compound	symmetry	method	DOS(EF) [per eV per atom]
hexagonal Au2Ga2Al	P6_3/mmc, hexagonal	r2SCAN meta-GGA	0.25
monoclinic Ag3MnBr6Cl2	C2/m, monoclinic	r2SCAN+U+rVV10	0.59
orthorhombic NiRuSi	Pnma, orthorhombic	r2SCAN meta-GGA	0.66
tetragonal Sc2CrGaC	P4/mmm, tetragonal	r2SCAN meta-GGA	0.44
YbPtIn2	Cmcm	r2SCAN meta-GGA	0.75
orthorhombic Nb13V3	Amm2, orthorhombic	r2SCAN meta-GGA	1.02
tetragonal Pt2RhIn	I4/mmm, tetragonal	r2SCAN meta-GGA	0.74
orthorhombic La2PtCuSi4	Amm2, orthorhombic	r2SCAN meta-GGA	0.24
Zr2Cu2GeSiAs2	P-4m2	r2SCAN meta-GGA	0.15
monoclinic Zr2Fe3Ni4	C2/m, monoclinic	r2SCAN meta-GGA	0.71
tetragonal CaY3Mg4	P4/mmm, tetragonal	r2SCAN meta-GGA	0.74
monoclinic In8Ga3Bi2	C2/m, monoclinic	r2SCAN meta-GGA	0.42